Simulation summary

- FePt₂Ni (P2/m): SevenNet-l3i5 (machine-learned potential) (remark: without LO-TO splitting) highest Γ-point phonon frequency 230 cm-1
- 3R-WS₂ (R3m), shear strain of +1.5% between the [1-100] and [11-20] directions: rev-vdW-DF2 (remark: doubtful) electron effective mass 0.56 m₀
- MoClI₃ (P6₃mc), at the lattice parameters of HfClI₃: r2SCAN meta-GGA maximum site-projected spin moment 1.622 μB
- MgCd3Se3Te (Pmm2): r2SCAN meta-GGA a-axis lattice constant 4.061 Å, b lattice parameter 5.750 Å, unit cell dimension c 8.157 Å, density 6.329 g/cc, mean nearest-neighbour (NN) spacing 2.817 Å, shortest center-to-vertex distance in the Cd coordination polyhedron 2.831 Å
- TiVRh (P2/c), under 10 GPa: HSE06 hybrid DFT V/N 13.6 Å³/atom
- NiAgCuAl (Pmmm), biaxially strained by +3% in the (001) plane: HSE06 hybrid DFT density of states N(E) averaged over approximately E_F ± 0.2 eV 0.297 states/eV per atom, ⟨v_F⟩ 8.760 10⁵ m/s
- TaW₃S₅Te₃ (P3m1): SevenNet-l3i5 (machine-learned potential) (remark: doubtful: it includes the strain energy of another functional's geometry) formation energy per atom -0.54 eV per atom
- AuCuCoSn (Ama2): PET-OMat-S (machine-learned potential) (remark: without LO-TO splitting) highest Γ-point phonon frequency 202 cm-1
- Ni₇PtSn₈ (P-3m1): DFT-LDA calculated band gap 0.00 eV
- SrLaScO4 (I4mm): TPSS V/N 14.8 Å³/atom
- LiBGeO₄ (I-4), biaxially strained by +1% in the (110) plane: GW (G0W0 from PBE) calculated min. direct gap 7.760 eV
- In₃Al₄P₄As₃ (R3m): r2SCAN meta-GGA density 4.013 g/cc, mean nearest-neighbour (NN) spacing 2.456 Å, a-axis lattice constant 4.050 Å, unit cell dimension c 70.00 Å, mean distance between the arsenic site and the 4 closest atoms 2.546 Å